DFT results

With binary-encounter-Bethe (BEB) theory on Hartree-Fock orbitals with an ωB97M-V threshold, we obtain for gaseous Se(SiH3)2 (name: bis(silyl)selenium) (remark: not checked against measurements) a Maxwell-averaged electron ionisation rate coefficient ⟨σv⟩ at Te = 2 eV of 4.6e-16 m³/s, a Maxwell-averaged electron ionisation rate coefficient ⟨σv⟩ at Te = 3 eV of 3.5e-15 m³/s, a Maxwell-averaged electron ionisation rate coefficient ⟨σv⟩ at Te = 5 eV of 2.1e-14 m³/s and a Maxwell-averaged electron ionisation rate coefficient ⟨σv⟩ at Te = 10 eV of 1e-13 m³/s. With binary-encounter-Bethe (BEB) theory on Hartree-Fock orbitals with an ωB97M-V threshold, we obtain for gaseous LiH (name: lithium hydride) (remark: not checked against measurements) a Maxwell-averaged electron ionisation rate coefficient ⟨σv⟩ at Te = 2 eV of 6.4e-16 m³/s, a Maxwell-averaged electron ionisation rate coefficient ⟨σv⟩ at Te = 3 eV of 3.3e-15 m³/s, a Maxwell-averaged electron ionisation rate coefficient ⟨σv⟩ at Te = 5 eV of 1.3e-14 m³/s and a Maxwell-averaged electron ionisation rate coefficient ⟨σv⟩ at Te = 10 eV of 4.2e-14 m³/s. With binary-encounter-Bethe (BEB) theory on Hartree-Fock orbitals with an ωB97M-V threshold, we obtain for gaseous NHF2 (name: difluoroamine) (remark: not checked against measurements) a Maxwell-averaged electron ionisation rate coefficient ⟨σv⟩ at Te = 2 eV of 1.8e-17 m³/s, a Maxwell-averaged electron ionisation rate coefficient ⟨σv⟩ at Te = 3 eV of 2.1e-16 m³/s, a Maxwell-averaged electron ionisation rate coefficient ⟨σv⟩ at Te = 5 eV of 2.1e-15 m³/s and a Maxwell-averaged electron ionisation rate coefficient ⟨σv⟩ at Te = 10 eV of 1.6e-14 m³/s. Calculations on gaseous TeMe (name: methyltellurium) with binary-encounter-Bethe (BEB) theory on Hartree-Fock orbitals with an ωB97M-V threshold (remark: not checked against measurements) yield a Maxwell-averaged electron ionisation rate coefficient ⟨σv⟩ at Te = 2 eV of 7.1e-16 m³/s, a Maxwell-averaged electron ionisation rate coefficient ⟨σv⟩ at Te = 3 eV of 4.1e-15 m³/s, a Maxwell-averaged electron ionisation rate coefficient ⟨σv⟩ at Te = 5 eV of 2e-14 m³/s and a Maxwell-averaged electron ionisation rate coefficient ⟨σv⟩ at Te = 10 eV of 7.9e-14 m³/s. With binary-encounter-Bethe (BEB) theory on Hartree-Fock orbitals with an ωB97M-V threshold, we obtain for gaseous RhCl2(OH) (name: dichloro(hydroxo)rhodium) (remark: not checked against measurements; Hartree-Fock's electronic state may differ from DFT's; a ground state's spin is unsure) a Maxwell-averaged electron ionisation rate coefficient ⟨σv⟩ at Te = 2 eV of 2e-16 m³/s, a Maxwell-averaged electron ionisation rate coefficient ⟨σv⟩ at Te = 3 eV of 1.9e-15 m³/s, a Maxwell-averaged electron ionisation rate coefficient ⟨σv⟩ at Te = 5 eV of 1.4e-14 m³/s and a Maxwell-averaged electron ionisation rate coefficient ⟨σv⟩ at Te = 10 eV of 7.7e-14 m³/s. Calculations on gaseous Hf(SiH3)4 (name: tetrakis(silyl)hafnium) with binary-encounter-Bethe (BEB) theory on Hartree-Fock orbitals with an ωB97M-V threshold (remark: not checked against measurements; Hartree-Fock's electronic state may differ from DFT's) yield a Maxwell-averaged electron ionisation rate coefficient ⟨σv⟩ at Te = 2 eV of 1.1e-15 m³/s, a Maxwell-averaged electron ionisation rate coefficient ⟨σv⟩ at Te = 3 eV of 7.7e-15 m³/s, a Maxwell-averaged electron ionisation rate coefficient ⟨σv⟩ at Te = 5 eV of 4.4e-14 m³/s and a Maxwell-averaged electron ionisation rate coefficient ⟨σv⟩ at Te = 10 eV of 2e-13 m³/s. Calculations on gaseous Hf(vinyl)(OMe)3 (name: trimethoxo(vinyl)hafnium) with binary-encounter-Bethe (BEB) theory on Hartree-Fock orbitals with an ωB97M-V threshold (remark: not checked against measurements; Hartree-Fock's electronic state may differ from DFT's) yield a Maxwell-averaged electron ionisation rate coefficient ⟨σv⟩ at Te = 2 eV of 4.4e-16 m³/s, a Maxwell-averaged electron ionisation rate coefficient ⟨σv⟩ at Te = 3 eV of 3.7e-15 m³/s, a Maxwell-averaged electron ionisation rate coefficient ⟨σv⟩ at Te = 5 eV of 2.5e-14 m³/s and a Maxwell-averaged electron ionisation rate coefficient ⟨σv⟩ at Te = 10 eV of 1.4e-13 m³/s. Calculations on gaseous AlMe(hfac) (name: (hexafluoroacetylacetonato)(methyl)aluminium) with binary-encounter-Bethe (BEB) theory on Hartree-Fock orbitals with an ωB97M-V threshold (remark: not checked against measurements) yield a Maxwell-averaged electron ionisation rate coefficient ⟨σv⟩ at Te = 2 eV of 3.3e-16 m³/s, a Maxwell-averaged electron ionisation rate coefficient ⟨σv⟩ at Te = 3 eV of 2.2e-15 m³/s, a Maxwell-averaged electron ionisation rate coefficient ⟨σv⟩ at Te = 5 eV of 1.5e-14 m³/s and a Maxwell-averaged electron ionisation rate coefficient ⟨σv⟩ at Te = 10 eV of 9.5e-14 m³/s. Calculations on gaseous O3 (name: ozone) with binary-encounter-Bethe (BEB) theory on Hartree-Fock orbitals with an ωB97M-V threshold (remark: not checked against measurements; its ionization threshold is unsure; spin-contaminated) yield a Maxwell-averaged electron ionisation rate coefficient ⟨σv⟩ at Te = 2 eV of 1.6e-17 m³/s, a Maxwell-averaged electron ionisation rate coefficient ⟨σv⟩ at Te = 3 eV of 2.1e-16 m³/s, a Maxwell-averaged electron ionisation rate coefficient ⟨σv⟩ at Te = 5 eV of 2.1e-15 m³/s and a Maxwell-averaged electron ionisation rate coefficient ⟨σv⟩ at Te = 10 eV of 1.6e-14 m³/s. With binary-encounter-Bethe (BEB) theory on Hartree-Fock orbitals with an ωB97M-V threshold, we obtain for gaseous Hacnac (name: 4-methylamino-3-penten-2-one) (remark: not checked against measurements) a Maxwell-averaged electron ionisation rate coefficient ⟨σv⟩ at Te = 2 eV of 5.9e-16 m³/s, a Maxwell-averaged electron ionisation rate coefficient ⟨σv⟩ at Te = 3 eV of 3.7e-15 m³/s, a Maxwell-averaged electron ionisation rate coefficient ⟨σv⟩ at Te = 5 eV of 2.1e-14 m³/s and a Maxwell-averaged electron ionisation rate coefficient ⟨σv⟩ at Te = 10 eV of 1.1e-13 m³/s. With binary-encounter-Bethe (BEB) theory on Hartree-Fock orbitals with an ωB97M-V threshold, we obtain for gaseous P(NH2)3 (name: triaminophosphine) (remark: not checked against measurements) a Maxwell-averaged electron ionisation rate coefficient ⟨σv⟩ at Te = 2 eV of 4.6e-16 m³/s, a Maxwell-averaged electron ionisation rate coefficient ⟨σv⟩ at Te = 3 eV of 3e-15 m³/s, a Maxwell-averaged electron ionisation rate coefficient ⟨σv⟩ at Te = 5 eV of 1.7e-14 m³/s and a Maxwell-averaged electron ionisation rate coefficient ⟨σv⟩ at Te = 10 eV of 7.8e-14 m³/s. Calculations on gaseous RhHCl2 (name: dichlorohydridorhodium) with binary-encounter-Bethe (BEB) theory on Hartree-Fock orbitals with an ωB97M-V threshold (remark: not checked against measurements; Hartree-Fock's electronic state may differ from DFT's; a ground state's spin is unsure) yield a Maxwell-averaged electron ionisation rate coefficient ⟨σv⟩ at Te = 2 eV of 1.8e-16 m³/s, a Maxwell-averaged electron ionisation rate coefficient ⟨σv⟩ at Te = 3 eV of 1.8e-15 m³/s, a Maxwell-averaged electron ionisation rate coefficient ⟨σv⟩ at Te = 5 eV of 1.3e-14 m³/s and a Maxwell-averaged electron ionisation rate coefficient ⟨σv⟩ at Te = 10 eV of 7.3e-14 m³/s. Calculations on gaseous SbO2Cl (name: chlorodioxoantimony) with binary-encounter-Bethe (BEB) theory on Hartree-Fock orbitals with an ωB97M-V threshold (remark: not checked against measurements) yield a Maxwell-averaged electron ionisation rate coefficient ⟨σv⟩ at Te = 2 eV of 8e-17 m³/s, a Maxwell-averaged electron ionisation rate coefficient ⟨σv⟩ at Te = 3 eV of 9.5e-16 m³/s, a Maxwell-averaged electron ionisation rate coefficient ⟨σv⟩ at Te = 5 eV of 8.2e-15 m³/s and a Maxwell-averaged electron ionisation rate coefficient ⟨σv⟩ at Te = 10 eV of 5.1e-14 m³/s. With binary-encounter-Bethe (BEB) theory on Hartree-Fock orbitals with an ωB97M-V threshold, we obtain for gaseous NiCl2(thf) (name: dichloro(tetrahydrofuran)nickel) (remark: not checked against measurements; Hartree-Fock's electronic state may differ from DFT's) a Maxwell-averaged electron ionisation rate coefficient ⟨σv⟩ at Te = 2 eV of 3e-16 m³/s, a Maxwell-averaged electron ionisation rate coefficient ⟨σv⟩ at Te = 3 eV of 2.9e-15 m³/s, a Maxwell-averaged electron ionisation rate coefficient ⟨σv⟩ at Te = 5 eV of 2.2e-14 m³/s and a Maxwell-averaged electron ionisation rate coefficient ⟨σv⟩ at Te = 10 eV of 1.2e-13 m³/s. Calculations on gaseous SiMe3(dmp) (name: (3-dimethylaminopropyl)trimethylsilane) with binary-encounter-Bethe (BEB) theory on Hartree-Fock orbitals with an ωB97M-V threshold (remark: not checked against measurements) yield a Maxwell-averaged electron ionisation rate coefficient ⟨σv⟩ at Te = 2 eV of 6.1e-16 m³/s, a Maxwell-averaged electron ionisation rate coefficient ⟨σv⟩ at Te = 3 eV of 4.8e-15 m³/s, a Maxwell-averaged electron ionisation rate coefficient ⟨σv⟩ at Te = 5 eV of 3.3e-14 m³/s and a Maxwell-averaged electron ionisation rate coefficient ⟨σv⟩ at Te = 10 eV of 1.8e-13 m³/s. Calculations on gaseous Te(SiH3)Cl (name: chloro(silyl)tellurium) with binary-encounter-Bethe (BEB) theory on Hartree-Fock orbitals with an ωB97M-V threshold (remark: not checked against measurements) yield a Maxwell-averaged electron ionisation rate coefficient ⟨σv⟩ at Te = 2 eV of 6.1e-16 m³/s, a Maxwell-averaged electron ionisation rate coefficient ⟨σv⟩ at Te = 3 eV of 4.1e-15 m³/s, a Maxwell-averaged electron ionisation rate coefficient ⟨σv⟩ at Te = 5 eV of 2.3e-14 m³/s and a Maxwell-averaged electron ionisation rate coefficient ⟨σv⟩ at Te = 10 eV of 1e-13 m³/s. Calculations on gaseous SiHFI2 (name: fluorodiiodosilane) with binary-encounter-Bethe (BEB) theory on Hartree-Fock orbitals with an ωB97M-V threshold (remark: not checked against measurements) yield a Maxwell-averaged electron ionisation rate coefficient ⟨σv⟩ at Te = 2 eV of 5.1e-16 m³/s, a Maxwell-averaged electron ionisation rate coefficient ⟨σv⟩ at Te = 3 eV of 4e-15 m³/s, a Maxwell-averaged electron ionisation rate coefficient ⟨σv⟩ at Te = 5 eV of 2.4e-14 m³/s and a Maxwell-averaged electron ionisation rate coefficient ⟨σv⟩ at Te = 10 eV of 1.1e-13 m³/s. Calculations on gaseous TaF2 (name: tantalum difluoride) with binary-encounter-Bethe (BEB) theory on Hartree-Fock orbitals with an ωB97M-V threshold (remark: not checked against measurements; Hartree-Fock's electronic state may differ from DFT's; a ground state's spin is unsure) yield a Maxwell-averaged electron ionisation rate coefficient ⟨σv⟩ at Te = 2 eV of 3.5e-16 m³/s, a Maxwell-averaged electron ionisation rate coefficient ⟨σv⟩ at Te = 3 eV of 2.1e-15 m³/s, a Maxwell-averaged electron ionisation rate coefficient ⟨σv⟩ at Te = 5 eV of 1.1e-14 m³/s and a Maxwell-averaged electron ionisation rate coefficient ⟨σv⟩ at Te = 10 eV of 4.7e-14 m³/s. With binary-encounter-Bethe (BEB) theory on Hartree-Fock orbitals with an ωB97M-V threshold, we obtain for gaseous VOBr (name: bromooxovanadium) (remark: not checked against measurements; Hartree-Fock's electronic state may differ from DFT's) a Maxwell-averaged electron ionisation rate coefficient ⟨σv⟩ at Te = 2 eV of 2.7e-16 m³/s, a Maxwell-averaged electron ionisation rate coefficient ⟨σv⟩ at Te = 3 eV of 2.2e-15 m³/s, a Maxwell-averaged electron ionisation rate coefficient ⟨σv⟩ at Te = 5 eV of 1.4e-14 m³/s and a Maxwell-averaged electron ionisation rate coefficient ⟨σv⟩ at Te = 10 eV of 6.6e-14 m³/s. Calculations on gaseous GaMe3(OH2) (name: aquatrimethylgallium) with binary-encounter-Bethe (BEB) theory on Hartree-Fock orbitals with an ωB97M-V threshold (remark: not checked against measurements) yield a Maxwell-averaged electron ionisation rate coefficient ⟨σv⟩ at Te = 2 eV of 3.8e-16 m³/s, a Maxwell-averaged electron ionisation rate coefficient ⟨σv⟩ at Te = 3 eV of 2.9e-15 m³/s, a Maxwell-averaged electron ionisation rate coefficient ⟨σv⟩ at Te = 5 eV of 1.9e-14 m³/s and a Maxwell-averaged electron ionisation rate coefficient ⟨σv⟩ at Te = 10 eV of 9.9e-14 m³/s. Calculations on gaseous TeF2 (name: tellurium difluoride) with binary-encounter-Bethe (BEB) theory on Hartree-Fock orbitals with an ωB97M-V threshold (remark: not checked against measurements) yield a Maxwell-averaged electron ionisation rate coefficient ⟨σv⟩ at Te = 2 eV of 2.3e-16 m³/s, a Maxwell-averaged electron ionisation rate coefficient ⟨σv⟩ at Te = 3 eV of 1.5e-15 m³/s, a Maxwell-averaged electron ionisation rate coefficient ⟨σv⟩ at Te = 5 eV of 8.3e-15 m³/s and a Maxwell-averaged electron ionisation rate coefficient ⟨σv⟩ at Te = 10 eV of 4e-14 m³/s. Calculations on gaseous Sn(nBu)Cl2 (name: butyldichlorotin) with binary-encounter-Bethe (BEB) theory on Hartree-Fock orbitals with an ωB97M-V threshold (remark: not checked against measurements) yield a Maxwell-averaged electron ionisation rate coefficient ⟨σv⟩ at Te = 2 eV of 4.7e-16 m³/s, a Maxwell-averaged electron ionisation rate coefficient ⟨σv⟩ at Te = 3 eV of 3.9e-15 m³/s, a Maxwell-averaged electron ionisation rate coefficient ⟨σv⟩ at Te = 5 eV of 2.6e-14 m³/s and a Maxwell-averaged electron ionisation rate coefficient ⟨σv⟩ at Te = 10 eV of 1.4e-13 m³/s. Calculations on gaseous Fe(CO)3(PH3) (name: tricarbonyl(phosphine)iron) with binary-encounter-Bethe (BEB) theory on Hartree-Fock orbitals with an ωB97M-V threshold (remark: not checked against measurements; Hartree-Fock's electronic state may differ from DFT's; a ground state's spin is unsure) yield a Maxwell-averaged electron ionisation rate coefficient ⟨σv⟩ at Te = 2 eV of 3.9e-16 m³/s, a Maxwell-averaged electron ionisation rate coefficient ⟨σv⟩ at Te = 3 eV of 2.4e-15 m³/s, a Maxwell-averaged electron ionisation rate coefficient ⟨σv⟩ at Te = 5 eV of 1.5e-14 m³/s and a Maxwell-averaged electron ionisation rate coefficient ⟨σv⟩ at Te = 10 eV of 8.3e-14 m³/s. With binary-encounter-Bethe (BEB) theory on Hartree-Fock orbitals with an ωB97M-V threshold, we obtain for gaseous Mo(CNMe) (name: (methyl isocyanide)molybdenum) (remark: not checked against measurements; Hartree-Fock's electronic state may differ from DFT's; a ground state's spin is unsure) a Maxwell-averaged electron ionisation rate coefficient ⟨σv⟩ at Te = 2 eV of 1.3e-15 m³/s, a Maxwell-averaged electron ionisation rate coefficient ⟨σv⟩ at Te = 3 eV of 6.4e-15 m³/s, a Maxwell-averaged electron ionisation rate coefficient ⟨σv⟩ at Te = 5 eV of 2.8e-14 m³/s and a Maxwell-averaged electron ionisation rate coefficient ⟨σv⟩ at Te = 10 eV of 1.1e-13 m³/s.